First-principles data

K3Cu2Br7 [I4/mmm] / r2SCAN+U+rVV10 / wavelength at the reflectance minimum 460 nm / reflectivity at the bottom of the spectral dip 1 %
La2Cu5Si3 [Ibam] / r2SCAN meta-GGA / wavelength at the reflectance minimum 520 nm / reflectivity at the bottom of the spectral dip 40 %
Zr3TcZn2 [P4/mmm] / r2SCAN meta-GGA / wavelength at the reflectance minimum 430 nm / reflectivity at the bottom of the spectral dip 50 %
Sc3PtCu2 [P-3m1] / r2SCAN meta-GGA / wavelength at the reflectance minimum 450 nm / reflectivity at the bottom of the spectral dip 25 %
Ti3Mo2Au [P4/mmm] / r2SCAN meta-GGA / wavelength at the reflectance minimum 410 nm / reflectivity at the bottom of the spectral dip 49 %
Hf3CN2 [P-3m1] / r2SCAN meta-GGA / wavelength at the reflectance minimum 430 nm / reflectivity at the bottom of the spectral dip 14 %
MoSi [Pnma] / r2SCAN meta-GGA / wavelength at the reflectance minimum 440 nm / reflectivity at the bottom of the spectral dip 45 %
SrPd2Ag2Al [Cmmm] / r2SCAN meta-GGA / wavelength at the reflectance minimum 490 nm / reflectivity at the bottom of the spectral dip 52 %
Ti3TaRu2 [P4/mmm] / r2SCAN meta-GGA / wavelength at the reflectance minimum 490 nm / reflectivity at the bottom of the spectral dip 54 %
ZrPd6Cu5 [Cmmm] / r2SCAN meta-GGA / wavelength at the reflectance minimum 560 nm / reflectivity at the bottom of the spectral dip 57 %
Mg8PtCu2 [C2/m] / r2SCAN meta-GGA / wavelength at the reflectance minimum 720 nm / reflectivity at the bottom of the spectral dip 72 %
fluorite-type thulium dihydride / r2SCAN meta-GGA / wavelength at the reflectance minimum 650 nm / reflectivity at the bottom of the spectral dip 1 %
Ca2Pd3Al [R-3m] / r2SCAN meta-GGA / wavelength at the reflectance minimum 460 nm / reflectivity at the bottom of the spectral dip 44 %
Ni3ZnN [Pm-3m] / r2SCAN meta-GGA / wavelength at the reflectance minimum 490 nm / reflectivity at the bottom of the spectral dip 27 %
DyPo [Fm-3m] / r2SCAN+rVV10 / wavelength at the reflectance minimum 510 nm / reflectivity at the bottom of the spectral dip 14 %
Y5NS4 [I4/mmm] / r2SCAN meta-GGA / wavelength at the reflectance minimum 410 nm / reflectivity at the bottom of the spectral dip 7 %